| formula | symmetry | case | method | remark | ²⁷Al isotropic hyperfine coupling constant [MHz] | b(²⁷Al) = (A∥ − A_iso)/2 [MHz] |
|---|---|---|---|---|---|---|
| wurtzite AlN | P63mc | C on N's site next to Zr on Al's site, charge +1, spin 1/2, about C3v symmetry, nucleus: Al with 4 N at 1.89 Å, 4.26 Å from the atom with the most spin, mean of 6 alike | r²SCAN on HSE06 geometries | the isotropic part lacks core polarization | 0.22 | 0.58 |